Calculated properties

compound, system, theory, remark, result
clean (0001) face of Al2O3 in the alpha phase, "C atom (in C2H3O2; bonded to 2 O and C) of reacted acetic acid (split into C2H3O2 (on Al) and H (on O)), θ = 0.73 nm⁻²", r2SCAN on r2SCAN+rVV10 geometries, other products may be lower, Q_Bader of C (ground state) 1.66 e
amorphous In-Ga-Zn-O (In:Ga:Zn = 2:1:1), "O atom (neighbours In at 2.06 Å (which has 5 O), In at 2.13 Å (4 O), In at 2.25 Å (6 O), In at 2.38 Å (5 O); 2.56 Å from the defect) at interstitial H (charge -1; as H on metal; nearest metals In at 1.9 Å, In at 2.0 Å, Ga at 3.2 Å, Ga at 3.3 Å and In at 3.3 Å)", LAK ΔSCF on r2SCAN geometries, "not checked against measurements; a learned potential made the glass; usually not the lowest form at this charge; without the cell's charged background, about 0.2 eV higher per unit of positive charge", O 1s XPS binding energy shift vs. the mean over O atoms in the defect-free film -0.08 eV
polar orthorhombic (Pca21) Hf0.5Zr0.5O2 with Y on 6.25% of the cation sites and compensating vacancies on 1.56% of the O sites, "(111) film at -2% biaxial strain, one quasi-random Hf15Zr15Y2O63 cell", HSE06 on r2SCAN+rVV10 geometries, not checked against measurements, computed E_gap (counting any defect levels) 4.87 eV
a-SiOCN containing 11 at.% H (Si40O40N18C10H14 cell), "reaction Si-N + H2 → Si-H + H-N of one molecule with one Si-N bond, at one 1.74 Å bond picked for a low transition state, with the attacked Si bonded to 1 O, 1 N and 2 C, and the leaving N to 1 H and 2 Si at angles of 113° and 121° to the bond, before the molecule comes", r2SCAN+rVV10, the glass is a bond-switching model, Bader effective charge of the Si being attacked 2.99 e; leaving N Bader charge -1.98 e